{"compound": "monoclinic MnRhTe4", "space_group": "P2/m", "method": "r2SCAN meta-GGA", "mean surface energy of the equilibrium shape [J/m²]": 0.32, "share of the equilibrium shape on its main form of face [%]": 35, "flatness of the equilibrium shape": 1.72, "elongation of the equilibrium shape": 1.14, "sphericity of the equilibrium shape": 0.86, "formation energy of a 5 nm particle [eV per atom]": -0.306}
{"compound": "PbBe4Hf4Te4", "space_group": "C2/m", "method": "r²SCAN+rVV10", "mean surface energy of the equilibrium shape [J/m²]": 0.51, "share of the equilibrium shape on its main form of face [%]": 67, "flatness of the equilibrium shape": 4.5, "elongation of the equilibrium shape": 1.05, "sphericity of the equilibrium shape": 0.65, "formation energy of a 5 nm particle [eV per atom]": -0.387}